First-principles data

FeCoGaSi [F$\bar{4}$3m]; DFT-r2SCAN; net magnetic moment μ 0.0 μ_B/atom